DFT results

HfTaMoO6 (P-31c), at 300 K
functional: r2SCAN+U
lattice thermal conductivity along the a axis within a single 100 nm grain: 6.7 W/m·K
κ_L along b in a single 100 nm grain: 6.7 W/m·K
c-axis lattice thermal conductivity of a single 100 nm grain: 4.9 W/m·K

SrMg2Ag (Cmcm)
functional: r2SCAN
transition temperature T_c calculated with μ* set to 0.10: 0.00 K
transition temperature T_c calculated with μ* set to 0.16: 0.00 K

beta-CuNb₂O₆
functional: r2SCAN
temperature derivative of thermal pressure in the a direction at room temperature: 2.5 MPa/K
b-axis thermal pressure coefficient at room temperature: 2.2 MPa/K
thermal pressure coefficient along the c axis at room temperature: 2.4 MPa/K

Rb₄ZnSb₂ (R3̄m, No. 166), absolute temperature 300 K
functional: r2SCAN+rVV10
Λ_median of heat-carrying phonons: 13 nm
v_median of heat-carrying phonons: 1.3 km/s
median τ of heat-carrying phonons: 8.8 ps

Ba₂TeF₂ (I4/mmm, No. 139)
functional: r2SCAN+rVV10
average vibrational frequency of the barium atoms: 97 cm⁻¹
average vibrational frequency of the tellurium atoms: 82 cm⁻¹
average vibrational frequency of the fluorine atoms: 227 cm⁻¹

Mo₂O₅ (Pmmn, No. 59), absolute temperature 300 K
functional: r2SCAN+U+rVV10
κ_lat (a axis): 14 W/m·K
κ_lat (b axis): 9.2 W/m·K
κ_L,c: 8.9 W/m·K

L12 Cu3Al (Pm-3m)
functional: r2SCAN
remark: without LO-TO splitting
highest optical phonon frequency at Γ: 305 cm⁻¹

Li₂HgPb₅ (Cmcm, No. 63), XPS Pb 4f signal, reference: lead, in space group 225
functional: r2SCAN
Fermi-referenced E_B: 136.73 eV
shift in binding energy: -0.17 eV
core-level shift excluding final-state screening: -0.10 eV
screening contribution to the core-level shift: -0.07 eV

Rb₂PtC₂ (P3̄m1, No. 164)
functional: r2SCAN
root-mean-square displacement of Rb along one axis at 0 K: 0.057 angstrom
root-mean-square displacement of Pt along one axis at 0 K: 0.038 angstrom
root-mean-square displacement of C along one axis at 0 K: 0.064 angstrom

Ag₂HgSnS₄ (Pmn2₁, No. 31), p-type transport
functional: r2SCAN + spin-orbit coupling
remark: The undoped crystal's own electrons and holes change the coefficient by 10 μV/K or more up to 10¹⁹ per cm³ at 600 K and up to 10¹⁹ at 900 K, and the second set's often at heavier doping and lower temperature too. Those values, of which some even have their sign reversed, hang on the gap, and on giving electrons and holes the same relaxation time. r2SCAN usually makes a gap too narrow. HSE06 gives these bands a gap of 1.04 eV
thermopower at 600 K for a doping level of 1e+18 cm⁻³: 44 uV/K
thermopower at 600 K for a doping level of 1e+19 cm⁻³: 401 uV/K
thermopower at 600 K for a doping level of 1e+20 cm⁻³: 236 uV/K
thermopower at 600 K for a doping level of 1e+21 cm⁻³: 120 uV/K

olivine-type Ca₂GeO₄, electrons in the conduction band
functional: HSE06 + spin-orbit coupling
thermopower at 900 K for a doping level of 1e+18 cm⁻³: -538 uV/K
thermopower at 900 K for a doping level of 1e+19 cm⁻³: -341 uV/K
thermopower at 900 K for a doping level of 1e+20 cm⁻³: -159 uV/K

ZnIn₂Se₄ (I4̄, No. 82)
functional: r2SCAN and r2SCAN+rVV10
remark: signs depend on the cell's orientation
ionic contribution to the clamped EO tensor element r63: 0.82 pm/V
ionic contribution to the clamped EO tensor element r41: 0.28 pm/V
ionic contribution to the clamped EO tensor element r51: 0.26 pm/V
ionic contribution to the clamped EO tensor element r13: 0.14 pm/V

MgZnSe₂ (P4̄m2, No. 115), XPS Zn 2p signal, reference: zinc, in space group 194
functional: r2SCAN
binding energy E_B (E_VBM = 0): 1020.93 eV
shift in binding energy: -0.87 eV
core-level shift excluding final-state screening: -2.16 eV
screening contribution to the core-level shift: 1.29 eV

YNbO₄ (P2/c, No. 13)
functional: r2SCAN
√⟨u_a²⟩ of O at 298 K: 0.076 angstrom
rms vibrational amplitude of O in the b direction at 298 K: 0.078 angstrom
√⟨u_c²⟩ of O at 298 K: 0.079 angstrom

Ag(XeF₂)₂(PF₆) (I4/mcm, No. 140)
functional: r2SCAN + spin-orbit coupling
undoped a-axis Seebeck coefficient at 900 K: 112 uV/K
thermoelectric power of the undoped crystal parallel to the c axis at 900 K: 682 uV/K

In2O(PO4) (P-1), at 300 K
functional: r2SCAN
κ_lat (a axis): 3.7 W/m·K
κ_lat (b axis): 4.5 W/m·K
κ_L,c: 3.2 W/m·K